Relaxed structures from a DFT study of these cases, among others:
- a bilayer of BiTeI (Te-Bi-I from the bottom) in AbC AcB stacking; sites lettered from the bottom, anions in capitals
- a bilayer of BiTeI (Te-Bi-I from the bottom) in AbC BaC stacking; sites lettered from the bottom, anions in capitals
- a bilayer of BiTeI (Te-Bi-I from the bottom) midway between AbC AcB and AbC BaC stacking; sites lettered from the bottom, anions in capitals
- a bilayer of BiTeI (Te-Bi-I from the bottom) in AbC CbA stacking; sites lettered from the bottom, anions in capitals
- a bilayer of BiTeI (Te-Bi-I from the bottom) sliding from AbC AcB to AbC BaC stacking; sites lettered from the bottom, anions in capitals
- a bilayer of BiTeI (Te-Bi-I from the bottom) with its upper layer shifted 1/6 of the cell's long diagonal from AbC CbA stacking; sites lettered from the bottom, anions in capitals
- a bilayer of BiTeI (Te-Bi-I from the bottom) with its upper layer shifted 5/12 of the cell's long diagonal from AbC CbA stacking; sites lettered from the bottom, anions in capitals
- a bilayer of BiTeI (Te-Bi-I from the bottom) with its upper layer shifted 7/12 of the cell's long diagonal from AbC CbA stacking; sites lettered from the bottom, anions in capitals

They can include metastable forms, forms that only their symmetry keeps from distorting, and reference structures, such as a clean host or a free molecule. Many lattices were held, and may come from another functional.

A free-standing sheet (2 Bi, 2 I and 2 Te atoms), relaxed in r2SCAN+rVV10:
6
Lattice="3.7691 -2.1761 0 3.7691 2.1761 0 0 0 25" pbc="T T F"
Te 0 0 6.665
Bi 2.513 0 8.378
I 5.025 0 10.462
Te 5.025 0 14.54
Bi 2.513 0 16.256
I 0 0 18.335

A free-standing sheet (2 Bi, 2 I and 2 Te atoms), relaxed in r2SCAN+rVV10 with the layers' lateral shift held:
6
Lattice="3.7691 -2.1761 0 3.7691 2.1761 0 0 0 25" pbc="T T F"
Te 0.004 0 6.817
Bi 2.527 0 8.531
I 5.007 0 10.614
Te 6.287 0 14.388
Bi 3.766 0 16.104
I 1.254 0 18.183

A free-standing sheet (2 Bi, 2 I and 2 Te atoms), relaxed in r2SCAN+rVV10:
6
Lattice="3.7691 -2.1761 0 3.7691 2.1761 0 0 0 25" pbc="T T F"
Te 0 0 7.035
Bi 2.513 0 8.749
I 5.025 0 10.831
Te 0 0 14.169
Bi 5.025 0 15.886
I 2.513 0 17.966

A free-standing sheet (2 Bi, 2 I and 2 Te atoms), relaxed in r2SCAN+rVV10 with the layers' lateral shift held:
6
Lattice="3.7691 -2.1761 0 3.7691 2.1761 0 0 0 25" pbc="T T F"
Te 7.536 0 6.999
Bi 2.505 0 8.713
I 5.035 0 10.795
Te 0.626 0 14.205
Bi 5.652 0 15.923
I 3.145 0 18.002

A free-standing sheet (2 Bi, 2 I and 2 Te atoms), relaxed in r2SCAN+rVV10 with the layers' lateral shift held:
6
Lattice="3.7691 -2.1761 0 3.7691 2.1761 0 0 0 25" pbc="T T F"
Te 0 0 6.973
Bi 2.51 0 8.687
I 5.028 0 10.77
Te 1.256 0 14.231
Bi 6.279 0 15.948
I 3.772 0 18.027

A free-standing sheet (2 Bi, 2 I and 2 Te atoms), relaxed in r2SCAN+rVV10 with the layers' lateral shift held:
6
Lattice="3.7691 -2.1761 0 3.7691 2.1761 0 0 0 25" pbc="T T F"
Te 0.002 0 7.007
Bi 2.516 0 8.721
I 5.02 0 10.804
Te 1.887 0 14.197
Bi 6.906 0 15.914
I 4.399 0 17.993

A free-standing sheet (2 Bi, 2 I and 2 Te atoms), relaxed in r2SCAN+rVV10:
6
Lattice="3.7691 -2.1761 0 3.7691 2.1761 0 0 0 25" pbc="T T F"
Te 0 0 7.049
Bi 2.513 0 8.763
I 5.025 0 10.845
Te 2.513 0 14.155
Bi 0 0 15.873
I 5.025 0 17.951

A free-standing sheet (2 Bi, 2 I and 2 Te atoms), relaxed in r2SCAN+rVV10 with the layers' lateral shift held:
6
Lattice="3.7691 -2.1761 0 3.7691 2.1761 0 0 0 25" pbc="T T F"
Te 7.534 0 6.816
Bi 2.5 0 8.53
I 5.042 0 10.613
Te 3.764 0 14.388
Bi 1.261 0 16.105
I 6.282 0 18.183

A free-standing sheet (2 Bi, 2 I and 2 Te atoms), relaxed in rev-vdW-DF2:
6
Lattice="3.7705 -2.1769 0 3.7705 2.1769 0 0 0 25" pbc="T T F"
Te 0 0 6.681
Bi 2.514 0 8.414
I 5.027 0 10.511
Te 5.027 0 14.491
Bi 2.514 0 16.23
I 0 0 18.319

A free-standing sheet (2 Bi, 2 I and 2 Te atoms), relaxed in rev-vdW-DF2 with the layers' lateral shift held:
6
Lattice="3.7705 -2.1769 0 3.7705 2.1769 0 0 0 25" pbc="T T F"
Te 0.004 0 6.832
Bi 2.528 0 8.566
I 5.008 0 10.663
Te 6.289 0 14.339
Bi 3.768 0 16.078
I 1.254 0 18.167

A free-standing sheet (2 Bi, 2 I and 2 Te atoms), relaxed in rev-vdW-DF2:
6
Lattice="3.7705 -2.1769 0 3.7705 2.1769 0 0 0 25" pbc="T T F"
Te 0 0 7.057
Bi 2.514 0 8.791
I 5.027 0 10.887
Te 0 0 14.114
Bi 5.027 0 15.854
I 2.514 0 17.944

A free-standing sheet (2 Bi, 2 I and 2 Te atoms), relaxed in rev-vdW-DF2 with the layers' lateral shift held:
6
Lattice="3.7705 -2.1769 0 3.7705 2.1769 0 0 0 25" pbc="T T F"
Te 7.539 0 7.02
Bi 2.505 0 8.754
I 5.038 0 10.85
Te 0.626 0 14.151
Bi 5.654 0 15.891
I 3.146 0 17.981

A free-standing sheet (2 Bi, 2 I and 2 Te atoms), relaxed in rev-vdW-DF2 with the layers' lateral shift held:
6
Lattice="3.7705 -2.1769 0 3.7705 2.1769 0 0 0 25" pbc="T T F"
Te 0 0 6.993
Bi 2.511 0 8.727
I 5.03 0 10.823
Te 1.257 0 14.178
Bi 6.281 0 15.918
I 3.774 0 18.007

A free-standing sheet (2 Bi, 2 I and 2 Te atoms), relaxed in rev-vdW-DF2 with the layers' lateral shift held:
6
Lattice="3.7705 -2.1769 0 3.7705 2.1769 0 0 0 25" pbc="T T F"
Te 0.003 0 7.03
Bi 2.517 0 8.765
I 5.021 0 10.862
Te 1.888 0 14.14
Bi 6.908 0 15.88
I 4.401 0 17.969

A free-standing sheet (2 Bi, 2 I and 2 Te atoms), relaxed in rev-vdW-DF2:
6
Lattice="3.7705 -2.1769 0 3.7705 2.1769 0 0 0 25" pbc="T T F"
Te 0 0 7.076
Bi 2.514 0 8.811
I 5.027 0 10.908
Te 2.514 0 14.094
Bi 0 0 15.834
I 5.027 0 17.923

A free-standing sheet (2 Bi, 2 I and 2 Te atoms), relaxed in rev-vdW-DF2 with the layers' lateral shift held:
6
Lattice="3.7705 -2.1769 0 3.7705 2.1769 0 0 0 25" pbc="T T F"
Te 7.536 0 6.832
Bi 2.501 0 8.566
I 5.045 0 10.663
Te 3.765 0 14.34
Bi 1.261 0 16.079
I 6.285 0 18.167

A free-standing sheet (2 Bi, 2 I and 2 Te atoms), relaxed in optB86b-vdW:
6
Lattice="3.7591 -2.1703 0 3.7591 2.1703 0 0 0 25" pbc="T T F"
Te 0 0 6.68
Bi 2.506 0 8.417
I 5.012 0 10.515
Te 5.012 0 14.487
Bi 2.506 0 16.229
I 0 0 18.319

A free-standing sheet (2 Bi, 2 I and 2 Te atoms), relaxed in optB86b-vdW with the layers' lateral shift held:
6
Lattice="3.7591 -2.1703 0 3.7591 2.1703 0 0 0 25" pbc="T T F"
Te 0.005 0 6.831
Bi 2.521 0 8.568
I 4.993 0 10.666
Te 6.271 0 14.336
Bi 3.757 0 16.079
I 1.25 0 18.169

A free-standing sheet (2 Bi, 2 I and 2 Te atoms), relaxed in optB86b-vdW:
6
Lattice="3.7591 -2.1703 0 3.7591 2.1703 0 0 0 25" pbc="T T F"
Te 0 0 7.052
Bi 2.506 0 8.79
I 5.012 0 10.887
Te 0 0 14.114
Bi 5.012 0 15.857
I 2.506 0 17.949

A free-standing sheet (2 Bi, 2 I and 2 Te atoms), relaxed in optB86b-vdW with the layers' lateral shift held:
6
Lattice="3.7591 -2.1703 0 3.7591 2.1703 0 0 0 25" pbc="T T F"
Te 7.516 0 7.015
Bi 2.497 0 8.753
I 5.023 0 10.851
Te 0.624 0 14.151
Bi 5.637 0 15.894
I 3.136 0 17.985

A free-standing sheet (2 Bi, 2 I and 2 Te atoms), relaxed in optB86b-vdW with the layers' lateral shift held:
6
Lattice="3.7591 -2.1703 0 3.7591 2.1703 0 0 0 25" pbc="T T F"
Te 0 0 6.989
Bi 2.503 0 8.727
I 5.015 0 10.824
Te 1.253 0 14.177
Bi 6.262 0 15.92
I 3.762 0 18.011

A free-standing sheet (2 Bi, 2 I and 2 Te atoms), relaxed in optB86b-vdW with the layers' lateral shift held:
6
Lattice="3.7591 -2.1703 0 3.7591 2.1703 0 0 0 25" pbc="T T F"
Te 0.003 0 7.026
Bi 2.509 0 8.764
I 5.006 0 10.862
Te 1.882 0 14.141
Bi 6.887 0 15.883
I 4.387 0 17.974

A free-standing sheet (2 Bi, 2 I and 2 Te atoms), relaxed in optB86b-vdW:
6
Lattice="3.7591 -2.1703 0 3.7591 2.1703 0 0 0 25" pbc="T T F"
Te 0 0 7.07
Bi 2.506 0 8.809
I 5.012 0 10.907
Te 2.506 0 14.096
Bi 0 0 15.838
I 5.012 0 17.929

A free-standing sheet (2 Bi, 2 I and 2 Te atoms), relaxed in optB86b-vdW with the layers' lateral shift held:
6
Lattice="3.7591 -2.1703 0 3.7591 2.1703 0 0 0 25" pbc="T T F"
Te 7.513 0 6.83
Bi 2.493 0 8.568
I 5.03 0 10.666
Te 3.754 0 14.337
Bi 1.257 0 16.079
I 6.266 0 18.169

A free-standing sheet (2 Bi, 2 I and 2 Te atoms), relaxed in LDA:
6
Lattice="3.7077 -2.1406 0 3.7077 2.1406 0 0 0 25" pbc="T T F"
Te 0 0 6.809
Bi 2.472 0 8.521
I 4.944 0 10.577
Te 4.944 0 14.426
Bi 2.472 0 16.146
I 0 0 18.19

A free-standing sheet (2 Bi, 2 I and 2 Te atoms), relaxed in LDA with the layers' lateral shift held:
6
Lattice="3.7077 -2.1406 0 3.7077 2.1406 0 0 0 25" pbc="T T F"
Te 0.003 0 6.959
Bi 2.485 0 8.672
I 4.928 0 10.729
Te 6.183 0 14.274
Bi 3.705 0 15.995
I 1.235 0 18.04

A free-standing sheet (2 Bi, 2 I and 2 Te atoms), relaxed in LDA:
6
Lattice="3.7077 -2.1406 0 3.7077 2.1406 0 0 0 25" pbc="T T F"
Te 0 0 7.202
Bi 2.472 0 8.916
I 4.944 0 10.974
Te 0 0 14.027
Bi 4.944 0 15.752
I 2.472 0 17.799

A free-standing sheet (2 Bi, 2 I and 2 Te atoms), relaxed in LDA with the layers' lateral shift held:
6
Lattice="3.7077 -2.1406 0 3.7077 2.1406 0 0 0 25" pbc="T T F"
Te 7.414 0 7.161
Bi 2.463 0 8.875
I 4.954 0 10.934
Te 0.616 0 14.069
Bi 5.56 0 15.793
I 3.093 0 17.839

A free-standing sheet (2 Bi, 2 I and 2 Te atoms), relaxed in LDA with the layers' lateral shift held:
6
Lattice="3.7077 -2.1406 0 3.7077 2.1406 0 0 0 25" pbc="T T F"
Te 0 0 7.134
Bi 2.468 0 8.848
I 4.947 0 10.907
Te 1.236 0 14.096
Bi 6.175 0 15.82
I 3.712 0 17.865

A free-standing sheet (2 Bi, 2 I and 2 Te atoms), relaxed in LDA with the layers' lateral shift held:
6
Lattice="3.7077 -2.1406 0 3.7077 2.1406 0 0 0 25" pbc="T T F"
Te 0.003 0 7.175
Bi 2.475 0 8.889
I 4.938 0 10.948
Te 1.856 0 14.055
Bi 6.792 0 15.778
I 4.329 0 17.824

A free-standing sheet (2 Bi, 2 I and 2 Te atoms), relaxed in LDA:
6
Lattice="3.7077 -2.1406 0 3.7077 2.1406 0 0 0 25" pbc="T T F"
Te 0 0 7.228
Bi 2.472 0 8.943
I 4.944 0 11.002
Te 2.472 0 14.001
Bi 0 0 15.725
I 4.944 0 17.771

A free-standing sheet (2 Bi, 2 I and 2 Te atoms), relaxed in LDA with the layers' lateral shift held:
6
Lattice="3.7077 -2.1406 0 3.7077 2.1406 0 0 0 25" pbc="T T F"
Te 7.413 0 6.959
Bi 2.461 0 8.672
I 4.957 0 10.729
Te 3.704 0 14.275
Bi 1.24 0 15.996
I 6.178 0 18.04

A free-standing sheet (2 Bi, 2 I and 2 Te atoms), relaxed in r2SCAN+rVV10 with the layers' lateral shift held:
6
Lattice="3.7691 -2.1761 0 3.7691 2.1761 0 0 0 25" pbc="T T F"
Te 3.769 2.171 6.903
Bi 2.51 -0.013 8.616
I 5.028 0.018 10.699
Te 1.256 0.539 14.302
Bi 6.279 0.548 16.019
I 3.772 0.546 18.097
